Simulation summary

Within r²SCAN+rVV10, Tl2MnReCl6 in I4/m (remark: the magnetic order is undecided) is found to have a maximum magnetic moment on an individual atom of 4.28 Bohr magnetons, a saturation magnetization of 0.30 T, an abs(P(E_F)) of 100 % and a magnetic energy difference ΔE = E_other − E_FM (lowest-energy other order) of -5.8 meV per magnetic atom.
Within r²SCAN, of the electrons alone, at long wavelengths, RbPb2IO6 in R3 is found to have a birefringence Δn of 0.039 and a RI of 2.230.
LiIn3Br6 in Fm-3m was studied in r²SCAN+rVV10, where its crystal density equals 4.68 g/cm³, its ΔE vs. competing phases equals 55 meV atom⁻¹ and its E_coh equals 2.84 eV/atom.
MgCdSi2As4 in I-4 was studied in r²SCAN+rVV10, where its crystal density equals 4.37 g/cm³, its ΔE vs. competing phases equals -1 meV atom⁻¹ and its E_coh equals 3.43 eV/atom.